Computed values

Compound  Symmetry  Functional  Volume [Å³/atom]
MoFeAl  I4mm  PBEsol  12.9